Computed values

orthorhombic Hf<sub>8</sub>Tl<sub>3</sub>Pb<sub>3</sub>B<sub>4</sub>Bi<sub>2</sub> (Pmm2), NSP calculation by r2SCAN+rVV10 => density 12.12 g/cc, cohesive energy of the solid 5.46 eV atom⁻¹, density of states at the Fermi level 0.346 per eV per atom
rhombohedral Ba<sub>6</sub>AsH<sub>6</sub>I<sub>3</sub> (R-3m) by r²SCAN => density 4.70 g/cc, E<sub>compound</sub> − E<sub>competing</sub> phases 11 meV atom⁻¹, cohesive energy of the solid 3.28 eV atom⁻¹